Computed values

- GaMe3 adsorbed on α-cristobalite SiO2(101) with 4.9 F per nm², coverage 0.61 per nm², intact: HSE06-D3//r²SCAN+rVV10 (remark: not checked against measurements) Ead (negative values indicate attraction to the surface) -0.47 eV